cubic nickel (Fm-3m), freestanding 1.84 nm (110) film, 15 atomic layers
functional: r²SCAN on rescaled PBEsol geometries
largest atomic magnetic moment: 0.87 μB
lowest atomic magnetic moment (negative if opposed to the largest): 0.68 μB
net sum of the atomic magnetic moments (per 15-atom cell): 11.21 μB

Mo substituting for Cu at the Σ5 (310)[001] symmetric tilt grain boundary in fcc Cu, one Mo atom per 0.20 nm² of boundary, pulled along its normal at 0 K with the lateral lattice held, 40-site bicrystal 3.6 Å across at its narrowest with boundaries 12 Å apart
functional: r2SCAN meta-GGA
largest atomic magnetic moment (at the highest normal stress): 2.6 μB